We ran DFT-r2SCAN on Li3SrCuN2 (space group I41md) and found that its crystal density is 3.52 g/cm3, its decomposition energy ΔE_d (compound minus competing phases) is 18 meV atom⁻¹ and its E_coh is 3.35 eV atom⁻¹.